Computed values

PBEsol predicts that Si: silicon with 2 Pt and 2 H added, in charge state −2, structure f768b5 has a ΔE vs. initial structure of -0.12 eV.
r2SCAN predicts that HfO2: monoclinic HfO2 with 1 C and 2 N added, and 2 O removed, structure 6177f2 has a ΔE vs. initial structure of -4.87 eV.